Simulation summary

We ran r2SCAN+U+rVV10 on MnFe6In4AlO18 [Amm2] and found that its magnetization M is 0.20 μB/atom.
We ran optB86b-vdW on As2TeSeS [P21/m] and found that its magnetization M is 0.00 μB/atom.